r2SCAN meta-GGA run on YSc₃Te₈ [C2, monoclinic] finished: ΔE_f = -1.2 eV atom⁻¹
optB88-vdW run on RuSn [Pm-3m] (remark: doubtful: it includes the strain energy of another functional's geometry) finished: ΔE_f = 0.2 eV atom⁻¹
r2SCAN meta-GGA run on MoPt3Cu2 [P4/mmm] finished: ΔE_f = -0.3 eV atom⁻¹
r2SCAN meta-GGA run on rutile GeO2 [P42/mnm] finished: ΔE_f = -1.9 eV atom⁻¹; vs experimental value: formation enthalpy = -580 kJ/mol, or -2 eV/atom (α, tetragonal)
HSE06 hybrid DFT run on MnFeCo₆Ni₆ [P6̄, hexagonal] (remark: doubtful: it includes the strain energy of another functional's geometry) finished: ΔE_f = -0.1 eV atom⁻¹
PET-OMat-S+D3(BJ) (machine-learned potential) run on Ga₄TeSeS₂ [Pm, monoclinic] finished: ΔE_f = -0.6 eV atom⁻¹
OFR2 run on Zr3Nb3Au2 [R32] finished: ΔE_f = -0.3 eV atom⁻¹
DFT (PBEsol) run on YNbSe₄ [C2/c, monoclinic] finished: ΔE_f = -1.1 eV atom⁻¹
MACE-MPA-0 (machine-learned potential) run on Sr₆Te₃S₂Se [C2, monoclinic] finished: ΔE_f = -1.9 eV atom⁻¹
r2SCAN meta-GGA run on La4Bi2AsN2 [C2/m] finished: ΔE_f = -1.4 eV atom⁻¹
optB88-vdW run on BaAg₂Al [R3̄m, rhombohedral] (remark: doubtful: it includes the strain energy of another functional's geometry) finished: ΔE_f = -0.3 eV atom⁻¹
rev-vdW-DF2 run on Zr₂Br₃ClI₄ [P1, triclinic] finished: ΔE_f = -1.5 eV atom⁻¹
SevenNet-0 (machine-learned potential) run on HfTi₄N₄ [I4/m, tetragonal] finished: ΔE_f = -1.7 eV atom⁻¹
r2SCAN+D3(BJ) run on BaPbI [R3̄m, rhombohedral] finished: ΔE_f = -1.4 eV atom⁻¹
r2SCAN+SOC run on Zr₄CuAs [P4/mcc, tetragonal] (remark: doubtful: it includes the strain energy of another functional's geometry) finished: ΔE_f = -0.6 eV atom⁻¹
r2SCAN+rVV10 run on Sc₂Mn₂PbSi [Imma, orthorhombic] finished: ΔE_f = -0.4 eV atom⁻¹
PET-OMat-S (machine-learned potential) run on Zr₆MnSi₂ [P6̄2m, hexagonal] finished: ΔE_f = -0.5 eV atom⁻¹
HSE06 hybrid DFT run on Au₄Cu₂Li₃ [C2/m, monoclinic] finished: ΔE_f = -0.3 eV atom⁻¹
r2SCAN+D3(BJ)-ATM run on Sc₅Bi₃S [P6₃/mcm, hexagonal] finished: ΔE_f = -1.1 eV atom⁻¹
DFT-LDA run on Fe₅Pd₇ [C2/m, monoclinic] (remark: doubtful: it includes the strain energy of another functional's geometry) finished: ΔE_f = 0.0 eV atom⁻¹
PET-MAD-S 1.6 (machine-learned potential) run on Y₂Pd₂Pt₄Si [C2/m, monoclinic] finished: ΔE_f = -1.1 eV atom⁻¹
SCAN+rVV10 run on Cu₂CdSiS₄ [I4̄2m, tetragonal] (remark: doubtful: it includes the strain energy of another functional's geometry) finished: ΔE_f = -0.7 eV atom⁻¹
HSE06 hybrid DFT run on TaW3N4 [P-6m2] (remark: doubtful: it includes the strain energy of another functional's geometry) finished: ΔE_f = -0.3 eV atom⁻¹
r2SCAN meta-GGA run on Ti5Co6Ni [Immm] finished: ΔE_f = -0.3 eV atom⁻¹
rSCAN run on RbKOsO₂F₄ [Cm, monoclinic] (remark: doubtful: it includes the strain energy of another functional's geometry) finished: ΔE_f = -2.2 eV atom⁻¹
DFT-LDA run on RbAgH₂Br₄ [I222, orthorhombic] (remark: doubtful: it includes the strain energy of another functional's geometry) finished: ΔE_f = -0.9 eV atom⁻¹
PET-OMAD-S (machine-learned potential) run on In₃Ga₂P₄Sb [R3m, rhombohedral] finished: ΔE_f = -0.2 eV atom⁻¹
r2SCAN meta-GGA run on Sr₄NbSb₃O₁₄ [Cm, monoclinic] finished: ΔE_f = -2.5 eV atom⁻¹
PET-OMat-S (machine-learned potential) run on Sn3AsTe2 [C2/m] finished: ΔE_f = -0.2 eV atom⁻¹
DFT-LDA run on Ni₂CuIn₂ [P3̄m1, trigonal] (remark: doubtful: it includes the strain energy of another functional's geometry) finished: ΔE_f = -0.1 eV atom⁻¹
DFT (PBEsol) run on La₂PdAs [Cmcm, orthorhombic] finished: ΔE_f = -1.1 eV atom⁻¹
DFT (PBEsol) run on Ta₄WC₅ [I4/mmm, tetragonal] finished: ΔE_f = -0.5 eV atom⁻¹